Computed values

Task: estimate the DFT-PBEsol result for a (001)-oriented rutile germanium(IV) oxide surface in P42/mnm, #136 (5.8 Å film).
Answer: CBM depth below vacuum 5.8 eV

Q: What does DFT-PBEsol give for a (010)-oriented BaSbBr surface in Fdd2, #43 (5.1 Å film)?
A: The CBM depth below vacuum is 2.7 eV.